Calculated properties

| crystal | symmetry | case | theory | ⟨d_NN⟩ [Å] | slab thickness between the outermost nuclei [Å] | smallest interatomic separation [Å] |
|---|---|---|---|---|---|---|
| SnPb2CGe2 | I-4m2 | (100) surface, 8.3 Å film | DFT-PBEsol | 2.481 | 7.216 | 2.232 |
| Fe4Ni intermetallic | Fmmm | (010) surface plane, d_slab = 5.9 Å | DFT-PBEsol | 2.403 | 3.953 | 2.358 |
| InGaSTe | Pmn21 | (100) surface, 4.1 Å film | DFT-PBEsol | 2.568 | 3.213 | 2.491 |
| Fe2CoPd intermetallic | Cmcm | (001) surface plane, d_slab = 6.1 Å | DFT-PBEsol | 2.446 | 4.155 | 2.337 |